Calculated properties

[DFT-r2SCAN] hexagonal Pd4PtGe [P-6m2, hexagonal]: D_calc = 12.64 g/cm^3, mean nearest-neighbor separation = 2.597 Å, lattice parameter a = 4.408 Å, c lattice constant = 5.411 Å, average distance from the Pd site to the atoms in its nearest-neighbour shell = 2.813 Å
[DFT-PBEsol] tetragonal TiNbN2 [P4/mmm, tetragonal]: volume per atom = 9.9 Å³/atom
[DFT-PBEsol] cubic NaLiMn4S8 [F-43m, cubic], biaxially strained by +0.5% in the (110) plane: magnetization M = 0.72 μ_B/atom
[HSEsol] tetragonal ScGaP2O8 [P-4, tetragonal], biaxially strained by -1% in the (001) plane: calculated minimum direct energy gap = 6.833 eV
[HSE06@PBE] rhombohedral SrCaNCl [R3m, rhombohedral], (0001)-plane biaxial strain: +3.6%, cell clamped out of plane: calculated minimum direct energy gap = 3.143 eV
[DFT-PBEsol] orthorhombic TaTiO4 [Cmmm, orthorhombic], in the TaNbO4 lattice: average DOS within approximately ±0.2 eV of the Fermi level = 0.503 states/eV per atom
[r2SCAN+rVV10] CuZr2 [C2/m]: calculated band gap = 0.00 eV; vs expt.: CuZr2 (I4/mmm): band gap 0 eV (a metal, no gap)
[DFT-PBE] orthorhombic TaVFe [Amm2, orthorhombic]: volume per atom = 14.0 Å³/atom
[DFT-PBE] trigonal Ge11Sn [P3m1, trigonal]: lowest Γ-point phonon frequency excluding acoustic modes (imaginary reported as negative) = 34.24 cm⁻¹
[DFT-PBEsol] Co4HfZrSi4 [C2/m]: volume per atom = 13.1 Å³/atom
[PBE+D3(BJ)] monoclinic WMoS3Se [Cm, monoclinic], biaxially strained by -3% in the (100) plane: volume per atom = 17.1 Å³/atom
[MACE-MPA-0 (machine-learned potential)] rhombohedral Rh3Pb2S2 [R-3m, rhombohedral], biaxially strained by -1% in the (0001) plane: volume per atom = 19.2 Å³/atom